RPBE//rev-vdW-DF2 predicts that atomic O adsorbed on Ru(10-15) precovered with 1.2 dmpd per nm² (1.69 nm² cell, dmpd: 2,4-dimethylpentadienyl) (remark: the same calculation in rev-vdW-DF2 missed its lab check on clean surfaces; the clean surface's cell may differ in width) has a ΔE_ads relative to the clean surface (positive = weaker adsorption) of -0.04 eV.